Task: estimate the DFT-PBEsol result for Pt2Pd3 (I4/mmm, No. 139) (under biaxial strain of +1.5% in the (110) plane).
Answer: density of states within about 0.2 eV of the Fermi level 1.915 states/eV per atom, energy relative to the unstrained cell 3.755 meV/atom and mean in-plane stress, positive in tension 2.580 GPa

Q: What does DFT (LDA) give for Hf4RhCd (P4/mmm, No. 123)?
A: The density of states within about 0.2 eV of the Fermi level is 0.682 states/eV per atom.

Task: estimate the DFT-PBEsol result for Y2Fe2CSi2 (C2/m, No. 12) (under 6 GPa pressure).
Answer: density of states within about 0.2 eV of the Fermi level 0.456 states/eV per atom

In the lab, unstrained TeO2 (P41212) shows a static permittivity of 23.44 (single crystal).
Q: What does DFT (r2SCAN) give for TeO2 (C2, No. 5) (+3% biaxial strain parallel to (100), zero out-of-plane strain)?
A: The static dielectric constant is 17.